DFT results

We ran r2SCAN+rVV10 on C12H12Br2CuN2 (space group C2/c) and found that its dNN(H–C) is 1.08 angstrom, its dNN(N–C) is 1.33 angstrom, its dNN(C–C) is 1.38 angstrom, its dNN(N–Cu) is 2.02 angstrom and its dNN(Cu–Br) is 2.43 angstrom.

We ran r2SCAN on ScHf3Ru4 (space group Pmmm) and found that its ε′(633 nm) is 4.9 and its Im(ε) at 633 nm is 24.